DFT results

According to r2SCAN+rVV10, the (10-11) facet of rhombohedral In2Al3BiSb4 (#160) has a surface energy per unit area of 0.75 J/m2. At the HSE06 level, rhombohedral barium hexafluorogermanate (#166) shows a computed band-gap energy of 8.58 eV.